{"compound": "initially bare TiN(100), then modified (N replaced by O: 8.4 per nm²)", "system": "recoil ejection of TiO from the surface, kick along the outward normal to the group TiO as a whole with ligands that it shared with its neighbours, which has 2 Ti-N, 2 Ti-O and 4 O-Ti bonds to the surface and whose Ti lies 0.36 Å below the highest atom, 0.71 nm² cell at 0 K, one trajectory after a recoil of 10.32 eV", "method": "r2SCAN molecular dynamics", "F_restoring on TiO at t = 110.12 fs [eV/Å]": 0.95, "F_restoring on TiO at t = 149.42 fs [eV/Å]": 0.41, "F_restoring on TiO at t = 197.08 fs [eV/Å]": 0.18}